First-principles data

[EAM (force field)] CoAl12 intermetallic (space group Im-3) (remark: without LO-TO splitting): top zone-centre optical mode = 309 cm-1
[GGA-PBEsol] AsNbOY (space group P4/nmm) (remark: without LO-TO splitting): top zone-centre optical mode = 496 cm-1
[MACE-MPA-0 (machine-learned potential)] Y2Cu2Ga intermetallic (space group C2/c) (remark: without LO-TO splitting): top zone-centre optical mode = 181 cm-1
[GGA-PBEsol] C4MoSi2Ta (space group P3m1) (remark: without LO-TO splitting): top zone-centre optical mode = 812 cm-1